We ran HSE06 + Boltzmann transport with a constant relaxation time on MgZn2-type BaMg₂ (relaxed using the r2SCAN functional) (remark: the same calculation in r2SCAN missed its lab check on Hall coefficients for a constant mean free path; so anisotropic that a polycrystal's value can lie far from the mean) and found that its initial slope dρ_H/dB of the ordinary Hall resistivity for B ∥ a at 295 K (negative if electron-like) is 5.92 ×10⁻¹⁰ m³/C, its RH (ordinary, B → 0, B ∥ c, T = 295 K, negative if electron-like) is 4.84 ×10⁻¹⁰ m³/C and its direction-averaged ordinary low-field Hall coefficient RH at 295 K (negative for electrons) is 5.56 ×10⁻¹⁰ m³/C. When C15 LaNi₂ [Fd3̄m, #227] (relaxed using the r2SCAN functional) is calculated with HSE06 + Boltzmann transport with a constant relaxation time (remark: the same calculation in r2SCAN missed its lab check on Hall coefficients for a constant mean free path), the weak-field ordinary Hall coefficient at 295 K is 3.75 ×10⁻¹⁰ m³/C.